Computed values

* PdNF (space group P-1), O substituting for F, 1 in 12: DFT-HSE06 near-Fermi-level density of states (DOS, window half-width ≈ 0.4 eV) 0.144 states/eV per atom
* InRhLa (space group P31m, #157), neutral In vacancy, 27-atom cell: DFT-HSE06 near-Fermi-level density of states (DOS, window half-width ≈ 0.4 eV) 0.591 states/eV per atom
* Ga5Co6Hf (space group Cmmm, #65): HISS near-Fermi-level density of states (DOS, window half-width ≈ 0.4 eV) 0.320 states/eV per atom, spin polarisation near the Fermi level -38.31 %, max. atomic spin moment ms 1.443 μ_B
* SnTi3 (space group Pm-3m, #221), Sc atom occupying a Ti lattice site, 4.17% Sc: DFT-PBEsol near-Fermi-level density of states (DOS, window half-width ≈ 0.4 eV) 1.436 states/eV per atom
* In2PtMg6 (space group P31m, #157), Ga atom occupying an In lattice site, 1 in 12: DFT-PBEsol near-Fermi-level density of states (DOS, window half-width ≈ 0.4 eV) 0.360 states/eV per atom
* Nb4ZnC2P (space group P-6m2), Au substituting for Zn, 1 in 4: TASK near-Fermi-level density of states (DOS, window half-width ≈ 0.4 eV) 0.292 states/eV per atom
* Zr2MoCu (space group Fm-3m): vdW-DF3-opt2 near-Fermi-level density of states (DOS, window half-width ≈ 0.4 eV) 0.733 states/eV per atom
* Ir2TaTi5 (space group P-4m2, #115): rev-vdW-DF2 near-Fermi-level density of states (DOS, window half-width ≈ 0.4 eV) 1.200 states/eV per atom
* Al6Ni5Pt (space group Pmmm, #47), neutral O in an interstitial position, 24-atom cell: DFT-r2SCAN near-Fermi-level density of states (DOS, window half-width ≈ 0.4 eV) 0.357 states/eV per atom
* Bi2BaAs (space group C2/m, #12): DFT (LDA) near-Fermi-level density of states (DOS, window half-width ≈ 0.4 eV) 0.288 states/eV per atom
* Ba3Pd7In2 (space group C2/m): DFT-PBEsol (remark: doubtful: it relaxed to a cell whose proportions differ from the given one's by over 8%) near-Fermi-level density of states (DOS, window half-width ≈ 0.4 eV) 0.440 states/eV per atom, G_Hill 32.56 GPa, Hill-averaged Young's modulus 86.57 GPa, single-crystal elastic constant C11 129.0 GPa, single-crystal elastic constant C12 59.13 GPa, single-crystal elastic constant C13 58.61 GPa
* Pb4S3 (space group C2/m): DFT-PBEsol near-Fermi-level density of states (DOS, window half-width ≈ 0.4 eV) 0.332 states/eV per atom
* Nb3TiZr2N6 (space group P3m1, #156): r²SCAN+SOC near-Fermi-level density of states (DOS, window half-width ≈ 0.4 eV) 0.342 states/eV per atom
* Al2YLa (space group P4/mmm, #123): DFT-r2SCAN near-Fermi-level density of states (DOS, window half-width ≈ 0.4 eV) 0.452 states/eV per atom
* NpAu2Si2 (space group I4/mmm), neutral Si vacancy, 25-atom cell: PBEsol+D3(BJ)-ATM near-Fermi-level density of states (DOS, window half-width ≈ 0.4 eV) 1.556 states/eV per atom, spin polarisation near the Fermi level 77.82 %, cell spin magnetic moment 19.43 μ_B, max. atomic spin moment ms 3.572 μ_B
* Ca5TaN4F2 (space group Amm2), neutral Ca vacancy (4-fold site), 36-atom cell: DFT-r2SCAN (remark: doubtful: a missing or small moment may come from starting with too little spin, or none) near-Fermi-level density of states (DOS, window half-width ≈ 0.4 eV) 0.081 states/eV per atom